First-principles data

crystal  symmetry  functional  permittivity at 633 nm (ε1)  permittivity at 633 nm (ε2)
orthorhombic PtZnAl  No. 63  r2SCAN  -3.3  5.9
trigonal ScZrCSe  No. 164  r2SCAN  9.1  9.3
orthorhombic Zr₂RhB₆  No. 55  r2SCAN  3.5  17
tetragonal MnAuAl  No. 123  r2SCAN  -5.0  17
tetragonal Zr₂Nb₂Pd  No. 139  r2SCAN  -7.4  28
tetragonal Ca₄ScPd₅  No. 123  r2SCAN  -10  8.1
orthorhombic La₂Pd₄In₅  No. 69  r2SCAN  -4.5  15
WPd3  Pmmn  r2SCAN  7.7  32
tetragonal LaSc₂Pt₂  No. 139  r2SCAN  -4.2  13
tetragonal TaRhGa₂  No. 123  r2SCAN  -1.6  22
triclinic AgAu₂Al₂  No. 2  r2SCAN  -7.0  25
half-Heusler MnPdSb  F-43m  r2SCAN  4.6  5.9
tetragonal W₈Ru  No. 139  r2SCAN  1.2  21
tetragonal TiMnRuGe  No. 119  r2SCAN  12  23
CuZn4Ga  I4/mcm  r2SCAN  -23  30
tetragonal MnFeZnGa  No. 119  r2SCAN  -0.84  16
cubic WCr₂Al  No. 225  r2SCAN  19  18
cubic TaRuRhCu  No. 216  r2SCAN  4.3  20
L10 PtZn  P4/mmm  r2SCAN  -6.0  13
Hf3GaC  Cmcm  r2SCAN  5.8  16
Sr2PdRhN2  Pmmm  r2SCAN  0.58  3.6
tetragonal Mo₂AlB₂  No. 127  r2SCAN  18  16
rhombohedral Eu₂BN₂Cl  No. 166  r2SCAN  3.5  3.3
monoclinic PtIn₃Ga  No. 12  r2SCAN  -16  27